Calculated properties

cubic Al$_{4}$TiHf (space group F$\bar{4}$3m), Zn dopant on an Al site, substitution level 1/32 by r2SCAN -> unit cell dimension a 7.335 Å, average bond length at the dopant site (6 nearest neighbors) 2.554 Å, change in average atomic volume -0.299 %